Calculated properties

Calculations on the reaction Mo(CO)6 → Mo(CO)5* + CO on α-cristobalite SiO2(101) slab terminated by single silanols at a coverage of 4.9 nm⁻² (1.63 nm² cell, gas at 10 Pa) with transition-state theory on optB88-vdW//r²SCAN+rVV10 (remark: not checked against measurements) yield an Arrhenius desorption energy E_des of the gaseous product, T = 250 °C of 0.15 eV and a log10 of the rate coefficient for desorption of the gaseous product in s⁻¹ at 250 °C of 12.4. Calculations on the reaction F* + Hf(NMe2)4 → NMe2* + HfF(NMe2)3 (Hf(NMe2)4 = tetrakis(dimethylamido)hafnium) on amorphous HfO2 with 6.7 F per nm² (1.19 nm² cell, gas at 10 Pa) with transition-state theory on optB88-vdW//r²SCAN+rVV10 (remark: not checked against measurements; one patch of a glass that a learned potential made; the slab has a lower form) yield an Arrhenius desorption energy E_des of the gaseous product, T = 250 °C of 1.96 eV and a log10 of the rate coefficient for desorption of the gaseous product in s⁻¹ at 250 °C of 2.4.